Al2Ca4Si2O11 (C2), Ca-site Li (LiCa), 2a position (0, 0, 0), optimal growth conditions for forming this defect by r2SCAN with HSE06 band edges (remark: further charges may be stable) → E_f(q = +1, EF = E_VBM) 2.49 eV, E_f(q = 0, EF = E_VBM) 1.66 eV, E_f(q = -1, EF = E_VBM) 3.08 eV
half-Heusler RhTiSb (100) (F-43m), TiSb-terminated, with Rh beneath by r2SCAN meta-GGA → work function 3.7 eV
VBa2Se4 (10-1) (P21/m), Ba-terminated, with Se beneath by r2SCAN+rVV10 → m_loc of the uppermost V sites 0.91 μ_B
sulvanite Cu3NbSe4 (P-43m), neutral Cu vacancy, Cu-rich by r2SCAN meta-GGA → formation energy 1.1 eV
Ta2SrO6 (110) (C2/m), O-terminated, with O and Ta beneath, from the bulk band edges by r2SCAN meta-GGA → CBM depth below vacuum 2.5 eV
ordered Ga0.5Al0.5Sb (112) (P-4m2), GaAlSb2-terminated, with GaAlSb2 beneath, from the bulk band edges by HSE06 hybrid DFT → CBM depth below vacuum 3.9 eV
Ba2YbReO6 (Fm-3m), (111) surface, ending in half a plane of Yb over BaO3 by r2SCAN meta-GGA → outward relaxation of surface Yb atoms relative to the slab center -0.13 Å
calcite-type MgCO3 by r2SCAN with HSE06 band edges (remark: only lower bounds) → p-type doping limit above the VBM 0.53 eV, n-type doping limit below the CBM 1.86 eV